{"compound": "an intermediate of the gas-phase silylation IrCl(CO)3 + Si2Cl6 → Ir(SiCl3)(CO)3 + SiCl4", "system": "singlet, whose only reacting bonds are the old Ir-Cl and the new Ir-Si", "method": "ωB97X-D3(BJ)", "entropy at 298 K and 1 bar relative to the separated reactants [J/(mol K)]": -194.7, "Ir-Si distance (additional bond between the two reactants) [Å]": 2.40, "Ir-Si Mayer bond order (additional bond between the two reactants)": 0.74, "Cl-Si distance (additional bond between the two reactants) [Å]": 4.77, "Cl-Si Mayer bond order (additional bond between the two reactants)": 0.13, "total Hirshfeld charge on the first reactant's atoms [e]": 0.22}